First-principles data

## CrFe4Pd (F-43m)
HSE06 hybrid DFT results
volume per atom: 14.0 Å^3/atom

## Cd1 Hg3 S5 Zn1 (#160)
DFT (PBEsol) results
incompressibility: 63 GPa

## Sc6As3Te2Se (C2/m)
DFT (PBEsol) results
DOS near EF (about ±0.4 eV): 0.435 states/eV per atom
shear modulus (VRH average): 51.76 GPa
Young's modulus E in the Hill approximation: 128.5 GPa
largest normal-mode wavenumber at the simulation cell's Brillouin-zone center: 267.6 cm-1
excess enthalpy over a mechanical mixture of R-3m Sc2AsSe and R-3m Sc2AsTe: 12.36 meV/atom
Poisson's ratio (Hill): 0.241

## SrRh2B2N (I4/mmm), at 5 GPa
DFT (PBEsol) results
DOS near EF (about ±0.2 eV): 0.254 states/eV per atom

## Sr5ZnO6 (C2/m)
DFT (PBEsol) results
ΔHf: -2.48 eV per atom

## Sc4TiVPd6 (C2/m)
PET-OMat-S (machine-learned potential) results
remark: doubtful: the cell and its end members may not have kept one structure
excess enthalpy over a mechanical mixture of Cmmm Sc2TiPd3 and Cmmm Sc2VPd3: -2.585 meV/atom

## monoclinic gallium(III) oxide, +3% (010) biaxial strain
r2SCAN meta-GGA results
strain energy: 21.30 meV/atom
⟨σ∥⟩ (tension positive): 10.44 GPa

## Ca1 In2 O6 Sn1 (#146)
r2SCAN meta-GGA results
lattice parameter a: 5.531 angstrom
c: 14.74 angstrom
ρ_calc: 6.180 g cm⁻³
⟨dNN⟩: 2.111 angstrom
shortest bond length from In to its first coordination sphere: 2.110 angstrom
distance from indium to the furthest atom in its first coordination sphere: 2.280 angstrom